DFT results

| compound | space group | theory | surface energy per unit area [J m⁻²] |
|---|---|---|---|
| (211)-oriented Ta$_{4}$VSi$_{3}$ surface | I4/mcm | r²SCAN | 2.62 |